Formula, Space group, System, Theory, Result, expt.
monoclinic ordered Rb0.5Na0.5HO, Pm, +3% biaxial strain in the (001) plane, SevenNet-0 (machine-learned potential), frequency of the lowest Γ-point optical mode (negative values denote imaginary frequencies) 44.81 cm^-1, -
monoclinic GeCTe4, Cc, -, MACE-MPA-0 (machine-learned potential), frequency of the lowest Γ-point optical mode (negative values denote imaginary frequencies) 13.85 cm^-1, -
rhombohedral LiHF2, R-3m, -, PBEsol, frequency of the lowest Γ-point optical mode (negative values denote imaginary frequencies) 161.2 cm^-1; mean high-frequency relative permittivity 1.941, -
trigonal ordered Cs0.5Li1.5O, P-3m1, -, SevenNet-l3i5 (machine-learned potential), frequency of the lowest Γ-point optical mode (negative values denote imaginary frequencies) -45.03 cm^-1, -
tetragonal GeSi2, I-4m2, -, GFN1-xTB (tight binding), frequency of the lowest Γ-point optical mode (negative values denote imaginary frequencies) 82.30 cm^-1, -
rhombohedral VBO3, R-3c, on the lattice of CrBO3, MACE-MPA-0 (machine-learned potential), frequency of the lowest Γ-point optical mode (negative values denote imaginary frequencies) 194.8 cm^-1, -
trigonal Sn3Sr2BaO9, P-3m1, -, PBE, frequency of the lowest Γ-point optical mode (negative values denote imaginary frequencies) -132.8 cm^-1, -
hexagonal ScInO3, P63/mmc, on the lattice of InGaO3, MACE-MPA-0+D3(BJ) (machine-learned potential), frequency of the lowest Γ-point optical mode (negative values denote imaginary frequencies) 68.36 cm^-1, -
tetragonal CrTiPb2O6, P4/mmm, -, SevenNet-0 (machine-learned potential), frequency of the lowest Γ-point optical mode (negative values denote imaginary frequencies) -135.6 cm^-1, -
In4Ga2P3Sb3, P3m1, -, PET-MAD-S 1.6 (machine-learned potential), frequency of the lowest Γ-point optical mode (negative values denote imaginary frequencies) 26.01 cm^-1, -
trigonal InBN2, P3m1, -, PBE, frequency of the lowest Γ-point optical mode (negative values denote imaginary frequencies) 137.3 cm^-1, -
orthorhombic ordered Sc0.5In0.5N, Cmmm, -, PBEsol, frequency of the lowest Γ-point optical mode (negative values denote imaginary frequencies) 114.8 cm^-1, -
tetragonal SnCdO2, P4mm, at 2 GPa, r2SCAN+D3(BJ), frequency of the lowest Γ-point optical mode (negative values denote imaginary frequencies) 115.2 cm^-1, -
tetragonal PtO, P42/mmc, -, PBEsol, frequency of the lowest Γ-point optical mode (negative values denote imaginary frequencies) 135.5 cm^-1, -
orthorhombic ordered PdGe0.5Si0.5, Pmm2, -, PET-OMat-S (machine-learned potential), frequency of the lowest Γ-point optical mode (negative values denote imaginary frequencies) 54.43 cm^-1, -
trigonal In2NAs, P3m1, -, PET-MAD-S 1.6 (machine-learned potential), frequency of the lowest Γ-point optical mode (negative values denote imaginary frequencies) 34.43 cm^-1, -
CuBiAsCl, P3m1, -, PET-MAD-S 1.6+D3(BJ) (machine-learned potential), frequency of the lowest Γ-point optical mode (negative values denote imaginary frequencies) 34.73 cm^-1, -
rhombohedral AlYN2, R3m, -, PBE, frequency of the lowest Γ-point optical mode (negative values denote imaginary frequencies) 135.7 cm^-1; mean high-frequency relative permittivity 6.448; polarization-averaged long-wavelength refractive index 2.539; optical birefringence (extraordinary minus ordinary) -0.188, -
trigonal GeNbCSn, P3m1, -, MACE-MPA-0 (machine-learned potential), frequency of the lowest Γ-point optical mode (negative values denote imaginary frequencies) -40.29 cm^-1, -
HfO2, P42/nmc, +2% uniaxial strain along [001], PBEsol, frequency of the lowest Γ-point optical mode (negative values denote imaginary frequencies) 73.51 cm^-1; mean high-frequency relative permittivity 5.094, unstrained HfO2 (phase not stated): electronic permittivity = 4 (refractive index squared)
rhombohedral GaB4N3Sb2, R3m, -, PET-MAD-S 1.6 (machine-learned potential), frequency of the lowest Γ-point optical mode (negative values denote imaginary frequencies) -107.1 cm^-1, -
half-Heusler SnAuMg, F-43m, at 6 GPa, r2SCAN, frequency of the lowest Γ-point optical mode (negative values denote imaginary frequencies) 151.5 cm^-1, -
tetragonal Pb3ZnO4, P4mm, +1% uniaxial strain along [100], PBE+D3(BJ), frequency of the lowest Γ-point optical mode (negative values denote imaginary frequencies) 28.38 cm^-1; mean high-frequency relative permittivity 6.340; polarization-averaged long-wavelength refractive index 2.518, -
CuAu-ordered InCuSe2, -, "+2% biaxial strain in the (001) plane, other dimensions held", PET-OMat-S (machine-learned potential), frequency of the lowest Γ-point optical mode (negative values denote imaginary frequencies) 53.45 cm^-1, -